With DFT (PBEsol), we obtain for SnSi (P21) a volume of 23.5 Å³ per atom.